First-principles data

1. antiferrodistortive strontium titanate, complex formed by an oxygen vacancy and an aluminum-for-titanium substitution (VO–AlTi), charge +2, spin 1/2, on the O site with 4 Sr and 2 Ti at a mean 2.49 Å, about C1 symmetry, nucleus: Sr with 11 O at 2.63 to 2.88 Å, 2.78 Å from the atom with the most spin, mean of 2 alike: DD-PBE0 on HSE06 geometries (remark: some of the distortion may be the host's own; the isotropic part lacks core polarization) isotropic ⁸⁷Sr hyperfine coupling a 1.00 MHz, axial ⁸⁷Sr hyperfine coupling b (A∥ = a + 2b) -0.33 MHz
2. fluorinated β-phase Ga2O3(010) with 11.6 F per square nanometre, ligand transfer F* + PCl3 → Cl* + PFCl2, which hands Cl to a top Ga atom (originally bonded to 3 F and 2 O), A = 1.37 nm² per surface cell: HSE06-D3(BJ)//r2SCAN+rVV10 (remark: not checked against measurements; the surface is metastable, as it has a lower form) energy of the most strongly bound state found (relative to the separated reactants) -1.36 eV, reaction energy (from the most strongly bound state found to the separated products) 0.61 eV
3. gas-phase dissociative ionization e⁻ + YH(OiPr)2 → YH(OiPr) + OiPr⁺ (rearranged) + 2 e⁻: ωB97M-V//ωB97X-D3(BJ) (remark: not checked against measurements) thermochemical threshold energy at 0 K 10.60 eV
4. TaN (P-62m), S migration by the interstitial mechanism, at rest S takes a site of N and pushes that atom out, in the slowest direction, within the (001) plane: r2SCAN + harmonic transition-state theory (remark: not checked against measurements; the small cell strains the interstitial, raising its energy; the small cell strains the saddle, raising its energy; one saddle of the network is mostly a move of host atoms, with an assumed prefactor; a lower path may have been missed; most of the impurity would be trapped at vacancies, so a measured diffusivity would be lower) log10 of the diffusivity in m²/s (100 °C) -78.7, log10 of the diffusivity in m²/s (400 °C) -46.5, log10 of the diffusivity in m²/s (800 °C) -31.6, activation energy of diffusion (Arrhenius slope at 400 °C) 5.34 eV, log10 of the diffusion prefactor D0 in m²/s (400 °C) -6.5
5. TS2 for Mo–O bond cleavage in MoO2(OH)-OMoO2OH (MoO3 cluster model) by aqueous HF2⁻, 6 further explicit waters, etchant at 1 mol/L, a path on which the metal first binds the new group; at this point: Mo-F forms and H transfer: ωB97M-V/SMD//B3LYP-D4 Mo-O Wiberg bond order (bond to the leaving group) 0.77, intrinsic atomic orbital charge on the central Mo 1.95 e, intrinsic atomic orbital charge on the leaving O -0.82 e
6. Co (Fm-3m), H-O pair (interstitial H and interstitial O), 108-site supercell, 3.56 Å apart, sharing 1 host neighbour, H beside 6 Co, O beside 6 Co: r2SCAN meta-GGA change in the relaxation volume on pairing 0.0 Å³, largest displacement of a host atom 0.18 Å, Bader charge of H -0.32 e, shortest H-Co distance 1.68 Å, Bader charge of O -1.16 e, shortest O-Co distance 1.88 Å
7. molybdenum disilicide (I4/mmm), cleavage through a sheet of In on Si sites in the (001) plane, C11b structure, 2.44 In per nm² or 1 per 4 primitive cells of the plane, charge-neutral cell, cleaved between atomic planes 1.33 Å apart, Si-terminated on both sides: r2SCAN meta-GGA (remark: not checked against measurements) change in the rigid work of separation per In atom (from the pure crystal's) -1.65 eV, peak traction (in rigid separation) 29.9 GPa, relative change in the peak traction (from the pure crystal's) -15.4 %
8. amorphous gallium zinc oxide with an atomic Ga:Zn ratio of 5:1, Ga atom (with a share of the trapped electrons; neighbours O at 1.90, 1.91, 2.13 and 2.14 Å; nearest metal Ga at 2.38 Å; 4.44 Å from the defect) at interstitial H (charge -1; as a hydroxyl; nearest metals Ga at 2.3 Å, Ga at 2.4 Å, Ga at 2.6 Å, Ga at 2.7 Å and Zn at 3.1 Å): LAK on r2SCAN geometries (remark: such values missed their lab check; a learned potential made the glass; metals trap two of the electrons) quadrupole coupling C_Q of ⁷¹Ga -32.3 MHz, field-gradient asymmetry η 0.33
9. Lu-doped polar orthorhombic Hf0.5Zr0.5O2 (Pca2₁) with Lu on 6.25% of cation sites and charge-compensating vacancies on 1.56% of O sites, epitaxial constraint: polar phase (111), biaxial strain +2%, orientation of lowest energy for this phase, 1 SQS, Hf15Zr15Lu2O63: HSE06 on r2SCAN+rVV10 geometries (remark: not checked against measurements) highest filled level relative to the polar Pca21 film's (aligned at the anions) 0.00 eV, lowest empty level relative to the polar Pca21 film's (aligned at the anions) 0.00 eV
10. (La, Mo)-codoped t-HfO2 (P42/nmc) with dopants on 12.5% and 6.25% of cation sites, respectively, σ = 0, single SQS configuration, Hf26La4Mo2O64: DFT-LDA (remark: not checked against measurements; the tetragonal cell is distorted, and is tetragonal only on average) mean optical permittivity 5.31
11. gas-phase ligand-exchange reaction PtH3F3 + BH3 → PtH4F2 + BH2F: PBE0-D3(BJ)//ωB97X-D3(BJ) (remark: not checked against measurements; a species has a lower, rearranged form; strong spin-orbit coupling is left out; a species is a high-lying triplet, not what would really form) reaction enthalpy at 298 K -247.7 kJ/mol
12. (000-1) face of 4H-SiC terminated by hydrogen, reaction CH4(g) + H* → CH3* + H2(g) (exchange with a surface group; the two bonds swap partners) at a surface C atom, lateral cell size 0.98 nm²: r2SCAN+rVV10 (remark: its k-points omit Γ, so the gap may be too wide) highest occupied level of the slab (before the step, relative to vacuum) -4.18 eV, lowest unoccupied level of the slab (before the step, relative to vacuum) -0.94 eV
13. dizirconium silicide (I4/mcm), randomly placed Zr vacancies, 6.2 per 100 lattice sites, i.e. 9% of the Zr sublattice, ferromagnetic initialization, static lattice, directionally averaged: PBEsol + Kubo-Greenwood (remark: from only one cell; not fully relaxed; relaxed without spin) residual resistivity of one spin channel alone (spin parallel to the starting moments) 270 μΩ cm, residual resistivity of one spin channel alone (spin antiparallel to the starting moments) 270 μΩ cm
14. amorphous 3:2:1 indium-gallium-zinc oxide, In atom (bonded to 5 O at 2.01 to 2.35 Å), no defects, quench #4: r2SCAN meta-GGA (remark: such values missed their lab check, which had only other elements; a learned potential made the glass) quadrupole coupling C_Q of ¹¹⁵In 87 MHz, field-gradient asymmetry η 0.79
15. the reaction Ru(EtCp)2* → Ru(EtCp)* + (EtCp)* on Ru(10-15) precovered with 11.8 H per nm², 1.69 nm² cell: harmonic transition-state theory on r2SCAN+rVV10//rev-vdW-DF2 (remark: the same calculation in rev-vdW-DF2 missed its lab check on clean surfaces' barriers; an adsorbate's ring lies on the surface, and has nearly left its metal; an adsorbed state may be short-lived; may be too fast, as any rise to the separated fragments isn't counted) log10 of the forward rate constant in s⁻¹ (200 °C) 7.4, log10 of the forward rate constant in s⁻¹ (300 °C) 8.4, log10 of the forward rate constant in s⁻¹ (400 °C) 9.1
16. alpha-aluminum fluoride, gold at an interstitial site (Au(i)): r2SCAN meta-GGA (remark: a lower state may be missing; the spin is unsure) unpaired electrons (charge +2) 1, unpaired electrons (charge +1) 0.0, unpaired electrons (charge 0) 1, local moment on the Au atom (charge +2, in its PAW sphere) 0.70 μB, local moment on the Au atom (charge 0, in its PAW sphere) 0.44 μB
17. gaseous AlMe2(OEt), name: ethoxodimethylaluminium: binary-encounter-Bethe (BEB) theory on G0W0 levels//ωB97X-D3(BJ) (remark: this method missed its lab check) peak total electron-impact ionization cross section 17.2 Å²
18. indium gallium zinc oxide (R3m), gadolinium-for-indium substitution (GdIn), ordered structure, neutral charge state: GGA-PBEsol (remark: its small supercell probably lowers the symmetry) on-site force constant of Gd (softest direction) 9.1 eV/Å², on-site force constant of Gd (intermediate direction) 17.4 eV/Å², on-site force constant of Gd (stiffest direction) 17.4 eV/Å²
19. Ge(111), with one H on each top Ge atom, after adsorbing 7.2 O per nm², 1.25 nm² cell: r2SCAN+rVV10 (remark: this method missed its lab check on level shifts) shift of the vacuum level from the unmodified surface (against the potential deep in the slab) 0.51 eV
20. amorphous indium zinc oxide with an atomic In:Zn ratio of 1:2, 12 O atoms (those within 4 Å of the defect) at an O vacancy (charge +2; the missing O was bonded to 2 In and 2 Zn; nearest metals In at 2.2 Å, Zn at 2.2 Å, In at 2.3 Å, Zn at 2.8 Å and Zn at 3.4 Å): r2SCAN meta-GGA (remark: not checked against measurements; a learned potential made the glass; without the cell's charged background, about 0.2 eV higher per unit of positive charge) mean initial-state O 1s binding-energy shift (relative to the same atoms without the defect) 0.10 eV
21. Ga dangling bond (backed by two As and one O) with added Cl near the interface of Al2O3 on Ga-terminated GaAs(001), 0.7 Å into GaAs from interface 1 (cation-terminated top (001) face of GaAs, in contact with Al2O3): HSE06 hybrid DFT (remark: one site in one model; the site was built around H, so may be tight; a lower structure may be missing; the passivant also bonds to other atoms; not checked against measurements) binding energy (positive if bound) relative to a free Cl atom (charge 0 before and after) 3.50 eV, binding energy (positive if bound) relative to a free Cl atom (Fermi level at the VBM of GaAs) 2.35 eV, binding energy (positive if bound) relative to a free Cl atom (Fermi level at mid-gap of GaAs) 2.98 eV, binding energy (positive if bound) relative to a free Cl atom (Fermi level at the CBM of GaAs) 3.37 eV
22. antiparallel bilayer of H-WTe2 on HfS2 midway between AbC AcA and AbC BaB stacking, stacking listed bottom to top, anions in uppercase, layers strained to a common in-plane lattice constant: HSE06-D3(BJ) on r2SCAN+rVV10 geometries (remark: not checked against measurements; rough, as the gap is nearly or fully closed; sensitive to the layer spacing, which this method didn't relax) energy relative to AbC AcA stacking 45.23 meV per unit cell
23. Sr-doped monoclinic Hf0.25Zr0.75O2 (P21/c) with Sr on 6.25% of cation sites and charge-compensating vacancies on 3.12% of O sites, σ = 0, single SQS configuration, Zr23Hf7Sr2O62: r2SCAN+rVV10 effective coordination number of Sr 5.7, mean bond length of Sr 2.415 Å, effective coordination number of Zr 6.5, mean bond length of Zr 2.135 Å, effective coordination number of Hf 6.7, mean bond length of Hf 2.129 Å
24. the aqueous cleavage of the Ti-N bond of Ti(OH)3-NHTi(OH)3 (a cluster model of the oxidised surface of a nitride of Ti) by HCl, 3 further explicit waters, etchant at 1 mol/L, its parts already together, a path on which the metal first binds the new group: ωB97M-V/SMD//B3LYP-D4 (remark: this method missed its lab check; no saddle was found, so a constrained structure stands in for it; includes the metal's uptake of water; the metal may hold too few waters; forms with a further bridge, which can be much lower, were left out) Gibbs energy of the second transition state relative to the separated reactants (Ti-N breaks, 25 °C) -42.3 kJ/mol
25. amorphous Ga-Zn oxide (Ga:Zn = 1:2), Zn atom (bonded to 4 O; 3.82 Å from the defect) at an O vacancy (charge 0; the missing O was bonded to 3 Ga and 1 Zn; nearest metals Ga at 1.6 Å, Ga at 1.7 Å, Ga at 2.1 Å, Zn at 2.4 Å and Ga at 3.1 Å): LAK on r2SCAN geometries (remark: such values missed their lab check; a learned potential made the glass; the sign means little, as η is near 1) quadrupole coupling C_Q of ⁶⁷Zn -25.8 MHz
26. gaseous SiI(NMe2)3, name: tris(dimethylamino)iodosilane: G0W0@ωB97X-D3(BJ)//ωB97X-D3(BJ) binding energy of occupied level 7 (counted from the highest, with levels of like energy grouped) 13.9 eV, binding energy of occupied level 8 (counted from the highest, with levels of like energy grouped) 15.2 eV, binding energy of occupied level 9 (counted from the highest, with levels of like energy grouped) 15.5 eV, binding energy of occupied level 10 (counted from the highest, with levels of like energy grouped) 15.7 eV, binding energy of occupied level 11 (counted from the highest, with levels of like energy grouped) 16.4 eV, binding energy of occupied level 12 (counted from the highest, with levels of like energy grouped) 17.4 eV
27. rhombohedral Bi2Te3 (R-3m), interstitial Fe: HSE06 hybrid DFT (remark: a lower state may be missing; spin-orbit coupling matters here, and is left out; less sure for a partly filled d or f shell; this method missed its lab check) transition level above valence band (+2/+1) 0.84 eV, transition level below conduction band (+2/+1) 0.02 eV
28. tetragonal Hf0.5Zr0.5O2 (P42/nmc) doped with carbon on 1.56% of the anion sites, charge-balanced by oxygen vacancies on 1.56% of the O sites, σ = 0, single SQS configuration, Hf16Zr16CO62: GGA-PBEsol (remark: the same calculation in r2SCAN+rVV10 missed its lab check) energy relative to the polar Pca21 phase 23.6 meV per formula unit
29. surface reaction CH3OH_ads → CH3O_ads + H_ads on Mo(110) with 7.1 × 10¹⁴ cm⁻² of preadsorbed CO, lateral cell area: 1.12 nm²: harmonic transition-state theory on RPBE//rev-vdW-DF2 (remark: the barrier may be too high, as the path starts above the reactants' lowest state; any barrier to entering the layer is left out) log10 of the reaction probability per collision from the gas (300 °C, if the layer doesn't block it) -4.3
30. baddeleyite (zirconia), cobalt-for-zirconium substitution (CoZr), charge +1, spin 2, about C1 symmetry, nucleus: O with 1 Co at 1.92 Å and 2 Zr at 2.08 to 2.09 Å, 1.92 Å from the atom with the most spin: PBEsol on HSE06 geometries (remark: a lower, rearranged state exists; the ground state is unsure; another electronic state than HSE06's) isotropic ¹⁷O hyperfine coupling a -2.89 MHz, axial ¹⁷O hyperfine coupling b (A∥ = a + 2b) 0.51 MHz, quadrupole coupling eQVzz/h of ¹⁷O -6.15 MHz, net spin on the atom (in its Voronoi cell) -0.019 electrons
31. NiSi(010) surface step CHCHNH2(ad) → CHCHNH(ad) + H(ad) (Ni/Si-terminated, cell edges b < a < c): harmonic transition-state theory on rev-vdW-DF2 (remark: this method missed its lab check on barriers) log10 of the forward rate constant in s⁻¹ (200 °C) 9.1, log10 of the forward rate constant in s⁻¹ (300 °C) 10.0, log10 of the forward rate constant in s⁻¹ (400 °C) 10.6, log10 of the backward rate constant in s⁻¹ (300 °C, per site at unit coverages) 4.2
32. polar orthorhombic (Pca21) HfO2 with Y on 12.5% of the cation sites and compensating vacancies on 3.12% of the O sites, (111) film at 0% biaxial strain, one quasi-random Hf28Y4O62 cell, lowest unconstrained path found for polarization reversal in 32 formula units: HSE06 on r2SCAN+rVV10 geometries calculated band gap (at the transition state) 5.66 eV